DFT results

Calculations on AuLaSn in P-6m2 with r2SCAN yield a bulk modulus of 74 GPa.
Calculations on BLiN₂Na₂ in P4₂/mnm with r2SCAN yield a formation energy of -0.67 eV per atom.
Calculations on LiAuF4 in C2/c with r2SCAN yield a density of 6.22 g/cm³, an energy above competing phases of 30 meV/atom and a cohesive energy of 3.31 eV/atom.
With r²SCAN+U, we obtain for perovskite terbium orthochromite a volume of 11.0 Å³ per atom.